Calculated properties

tetragonal hafnium diantimonide (P4/nmm), +2.25% shear strain between [110] and [001] by r²SCAN (remark: without LO-TO splitting) → highest optical phonon frequency at Γ 198 cm-1
tetragonal Rb₂HgGeSe₄ (I4̄2m) by r²SCAN (remark: without LO-TO splitting) → highest optical phonon frequency at Γ 268 cm-1
cubic BaSr₃O₄ (Pm3̄m), at 6 GPa by r²SCAN (remark: without LO-TO splitting) → highest optical phonon frequency at Γ 326 cm-1
K2AuH5 (I4mm) by PET-OMAD-S (machine-learned potential) (remark: without LO-TO splitting) → highest optical phonon frequency at Γ 2007 cm-1
ZnGa2ZrN4 (I-4) by PBEsol0 (remark: without LO-TO splitting) → highest optical phonon frequency at Γ 727 cm-1
tetragonal YRh₂NiB (P4/mmm) by r²SCAN (remark: without LO-TO splitting) → highest optical phonon frequency at Γ 522 cm-1
B2PN (R3m) by GGA-PBEsol (remark: without LO-TO splitting) → highest optical phonon frequency at Γ 985 cm-1
orthorhombic InGaB₂N₄ (Amm2), +1.2% uniaxial strain along [010] by GGA-PBEsol (remark: without LO-TO splitting) → highest optical phonon frequency at Γ 921 cm-1